DFT results

compound  symmetry  theory  remark  hole mass (harmonic mean over directions) [m_e]
PbZn3O4  P-4m2, no. 115  DFT (r2SCAN)  -  1.536
Sc2Ti4O11  C2/m  DFT (r2SCAN)  -  2.234
LiCu2SbS4  I-42m  HSEsol  -  0.433
AlScIn2N4  Cm, no. 8  DFT (r2SCAN)  doubtful  0.698
InGa4As5  I-4m2, no. 119  r2SCAN+D4  -  0.109
BaHfS3  Cmmm  TASK  -  0.709
Rb2Pt3Te4  Fmmm, no. 69  DFT (r2SCAN)  doubtful  0.497
NaLiZnTe2  P3m1  MVS  -  0.594
Sr2CdO2ClBr  I4mm  DFT (r2SCAN)  -  0.623
Li2Ga2SeTe3  C2, no. 5  vdW-DF-cx  -  0.356
Rb2KNaAu4Se2S2  Imm2, no. 44  TASK  -  1.082
Mg3CdZn2O6  P3m1, no. 156  DFT (r2SCAN)  -  0.947